First-principles data

Task: estimate the PBE result for CoAl [R-3m] (on the lattice of AgAl).
Answer: magnetization M 0.8 μB/atom